First-principles data

| compound | space group | system | functional | result |
|---|---|---|---|---|
| NbMn2 | P6_3/mmc, hexagonal | - | LDA | DOS within ~0.4 eV of E_F 1.448 states/eV per atom |
| Sc3In5 | Cmmm | - | HSE12s | DOS within ~0.4 eV of E_F 0.477 states/eV per atom |
| Au3Ag12Cu | P4/mmm, tetragonal | Pd at the Au position (Pd_Au) (site 1 of 2), 1 in 6 | PBEsol | DOS within ~0.4 eV of E_F 0.294 states/eV per atom |
| Zr4CuAs | P4/mcc, tetragonal | - | PBEsol | DOS within ~0.4 eV of E_F 0.898 states/eV per atom |
| Ti5Nb3CN7 | Cm, monoclinic | - | r2SCAN | DOS within ~0.4 eV of E_F 0.402 states/eV per atom |
| Mn6Rh5Pd | Cmmm, orthorhombic | - | PBEsol | DOS within ~0.4 eV of E_F 0.740 states/eV per atom; spin polarization near the Fermi level 57.99 %; G_Hill 88.83 GPa; polycrystalline Young's modulus (Hill) 231.4 GPa; largest atomic spin magnetic moment 3.567 μ_B; VRH Poisson's ratio 0.302 |
| SrPd2InSi | P4/nmm, tetragonal | Ca at the Sr position (Ca_Sr), 25% Ca | r2SCAN | DOS within ~0.4 eV of E_F 0.493 states/eV per atom |
| Zr10Si7 | P-31m | neutral C interstitial, 34-atom cell | r2SCAN | DOS within ~0.4 eV of E_F 0.568 states/eV per atom |